DFT results

We ran ωB97X-D3(BJ) on the gas-phase silylation reaction NbCl5 + Si2H6 → Nb(SiH3)Cl4 + SiH3Cl and found that its Nb-Si distance (new bond in the first product) is 2.59 Å, its Nb-Si Mayer bond order (new bond in the first product) is 0.95, its Hirshfeld charge on the Nb in the first product is 0.63 e, its Si-Cl distance (new bond in the second product) is 2.05 Å, its Si-Cl Mayer bond order (new bond in the second product) is 1.13 and its Hirshfeld charge on the Si in the second product is 0.34 e.